Computed values

Calculations on the tin indium tantalum oxide Sn$_{2}$InTaO$_{6}$ (P4/mmm) with GGA-PBE yield an electron effective mass of 0.26 m₀.

Calculations on wurtzite zinc sulfide (+1% biaxial strain in the (0001) plane) with GGA-PBE yield an out-of-plane strain ε$_{⊥}$ for the (0001) orientation of -0.568 %.

Calculations on the hafnium zirconium oxide Hf$_{3}$ZrO$_{8}$ (P$\bar{4}$m2) (-1.2% biaxial strain in the (001) plane) with DFT-LDA yield an electron effective mass of 0.92 m₀.

Calculations on GeSi$_{3}$ (Pmc2$_{1}$) (+2.25% shear strain between [001] and [100]) with GGA-PBEsol yield a strain energy E$_{s}$ of 1.497 meV/atom and a tangential stress of 1.032 GPa.

Calculations on the vanadium niobium carbide VNbC$_{2}$ (P$\bar{6}$m2) (-2% biaxial strain in the (0001) plane) with GGA-PBEsol yield a frequency of the lowest Γ-point optical mode (negative values denote imaginary frequencies) of 203.4 1/cm.

Calculations on tetragonal perovskite lead titanate with BLYP yield a heat of formation of -2.5 eV/atom. Experiment gives it a formation enthalpy of -1198.7 kJ/mol (macedonite, 298.15 K).

Calculations on InCu7O4 (C2/m) (+2.25% biaxial strain in the (001) plane, other dimensions held) with GGA-PBE yield a computed band gap of 0.7 eV.

With rev-vdW-DF2, we obtain for HfZrO4 (P-4m2) (at 6 GPa) (remark: doubtful) a harmonic mean of the directional hole effective masses of 1.649 m₀.

With r²SCAN, we obtain for the gallium aluminum arsenide Ga$_{3}$AlAs$_{4}$ (R3m) a harmonic mean of the directional hole effective masses of 0.148 m₀.

With GGA-PBE, we obtain for MoSe$_{6}$Te (Pmm2) (remark: without LO-TO splitting) a maximum zone-center phonon frequency (no LO-TO splitting) of 393 1/cm.

Calculations on the barium zirconium titanium oxide Ba$_{3}$ZrTi$_{2}$O$_{9}$ (Pmm2) (-1.6% uniaxial strain along [010]) with GGA-PBEsol yield a length of lattice vector a of 4.069 Å, a unit-cell parameter b of 11.83 Å, a cell parameter along the c axis of 4.155 Å, a density of 6.167 g/cm³, an average nearest-neighbor distance of 2.107 Å and a shortest Ti–neighbor distance in the first coordination shell of 1.823 Å.

With DFT-LDA, we obtain for chromium(III) sulfide (R$\bar{3}$) a maximum local spin moment of 2.036 μ_B. As measured, it has an ordered moment of 1.36 μB (β, for Cr, 4.2 K, Cr II site).